Computed values

Crystal, Case, Functional, Remark, Stable charge with the Fermi level at the VBM of Ge [e], Stable charge with the Fermi level at the CBM of Ge [e]
Pb-type Ge dangling bond (•Ge≡Ge3) near the interface between Ge(001) and nitrided GeO2, 0.9 Å into the Ge from interface 1, HSE06, one site in one model; shallow levels aren't counted, 0.00, -1